Formula  Symmetry  System  Functional  Remark  Result  measured
ordered Mg0.5Cd0.25Zn0.25O  Pmm2  -  PBE+D3(BJ)  -  hole effective mass (harmonic mean over directions) 1.279 mₑ  -
ordered Na0.5Li0.5Ta0.5Nb0.5O3  R3  ε_[0001] = +2.4%, uniaxial  PBE  doubtful  hole effective mass (harmonic mean over directions) 3.572 mₑ  -
ordered CsBr0.5I0.5  P4/mmm  -  LDA  doubtful  hole effective mass (harmonic mean over directions) 1.260 mₑ  -
Pb2SnTiO6  Pmm2  -  PBE  doubtful  hole effective mass (harmonic mean over directions) 0.697 mₑ  -
K3InCl6  Fm-3m  under 1.5 GPa  LDA  doubtful  hole effective mass (harmonic mean over directions) 1.670 mₑ  -
Na5Sb5P6H2  Cm  +4.5% shear, axes [100] and [010]  PBE  -  hole effective mass (harmonic mean over directions) 0.726 mₑ; strain energy per atom 1.670 meV/atom; shear component of the stress tensor 0.500 GPa  -
KNa2AuO2  Imm2  -  PBE  doubtful: the gap is so narrow that the bands may be inverted  hole effective mass (harmonic mean over directions) 1.306 mₑ  -
2H beta-GaSe  -  -  PBEsol+D3(BJ)  -  hole effective mass (harmonic mean over directions) 0.191 mₑ  hole mass 0.8 m_e (hexagonal, in the basal plane)
YGaAlN3  Cm  ε_[100] = +3%, uniaxial  mBJ  doubtful  hole effective mass (harmonic mean over directions) 3.760 mₑ  -
BaSrF4  P4/nmm  -  vdW-DF-cx  doubtful  hole effective mass (harmonic mean over directions) 3.572 mₑ  -
Ge2SiN4  R3m  biaxially strained by +4.5% in the (11-20) plane  GLLB-SC  -  hole effective mass (harmonic mean over directions) 1.018 mₑ  -
SrAl2B2S7  R32  -  PBE+D3(BJ)  doubtful  hole effective mass (harmonic mean over directions) 3.742 mₑ  -
beta-Si3N4  -  +3% biaxial strain in (11-20), no Poisson relaxation  LDA  -  hole effective mass (harmonic mean over directions) 0.989 mₑ  -
Sr2TiSnO6  Fm-3m  ε_[110] = +1%, uniaxial  PBEsol  doubtful  hole effective mass (harmonic mean over directions) 1.095 mₑ  -
CSi13  R3  -  SCAN  -  hole effective mass (harmonic mean over directions) 0.303 mₑ  -
ordered AlTe0.25Se0.25S0.5  P3m1  -  rVV10  -  hole effective mass (harmonic mean over directions) 0.315 mₑ; isotropic shear modulus μ (Hill approximation) 17.84 GPa; aggregate Young's modulus Y (VRH) 45.06 GPa; elastic constant C11 90.88 GPa; elastic constant C12 25.71 GPa  -
ordered W0.5Mo0.5Se0.5S0.5Te  P3m1  -  GLLB-SC  -  hole effective mass (harmonic mean over directions) 1.064 mₑ  -
α-NaAlO2  -  -  PBE+D3(BJ)  doubtful  hole effective mass (harmonic mean over directions) 2.343 mₑ  -
Cu2Cd3P10  R3m  -  PBE  doubtful  hole effective mass (harmonic mean over directions) 0.472 mₑ  -
ordered Sn0.25Si0.75C  P-43m  ε_[111] = -1.6%, uniaxial  LDA  -  hole effective mass (harmonic mean over directions) 0.641 mₑ; strain energy per atom 4.090 meV/atom; uniaxial stress (+ tensile, − compressive) -7.302 GPa  -
ZnPb3O4  P4mm  ε_[100] = +0.5%, uniaxial  revPBE+D3(BJ)  -  hole effective mass (harmonic mean over directions) 2.375 mₑ; strain energy per atom -0.026 meV/atom; uniaxial stress (+ tensile, − compressive) -0.066 GPa  -
ordered Sn0.5Si0.5O2  P-3m1  -  PBE  doubtful  hole effective mass (harmonic mean over directions) 2.416 mₑ  -
ordered WS1.25Se0.75  P3m1  biaxially strained by -0.5% in the (0001) plane  vdW-DF-cx  -  hole effective mass (harmonic mean over directions) 0.857 mₑ  -
antiperovskite Na3OCl  -  -  r²SCAN  -  hole effective mass (harmonic mean over directions) 1.965 mₑ  -
Ruddlesden–Popper Sr3Ti2O7  I4/mmm  +2% biaxial strain in (001), no Poisson relaxation  AM05  -  hole effective mass (harmonic mean over directions) 1.422 mₑ  -
MgSnSiO5  Amm2  -  PBEsol  -  hole effective mass (harmonic mean over directions) 2.673 mₑ  -
BiSbSe2Te  R3m  -  optB88-vdW  -  hole effective mass (harmonic mean over directions) 0.187 mₑ  -
Mo2S3Se  P3m1  +3.6% uniaxial strain along [1-100]  GFN1-xTB (tight binding)  doubtful: it relaxed to a cell whose proportions differ from the given one's by over 8%  hole effective mass (harmonic mean over directions) 1.219 mₑ; strain energy per atom 9.030 meV/atom; uniaxial stress (+ tensile, − compressive) 4.204 GPa  -
Sc2AsPO8  I-4m2  -  r²SCAN  -  hole effective mass (harmonic mean over directions) 3.347 mₑ  -
ordered In0.2Sc0.8N  R-3m  -  PBEsol  -  hole effective mass (harmonic mean over directions) 0.386 mₑ  -
HfS2  -  two-dimensional crystal  PBE  -  hole effective mass (harmonic mean over directions) 0.259 mₑ  -
Al3PAs2  Cmc2_1  ε_[010] = +3%, uniaxial  PBEsol+D3  -  hole effective mass (harmonic mean over directions) 0.329 mₑ  -